## hafnium titanium sulfide (HfTiS4) (#10)
rev-vdW-DF2 results
alloy formation enthalpy from the P-3m1 parent compounds HfS2 and TiS2: 13.06 meV per atom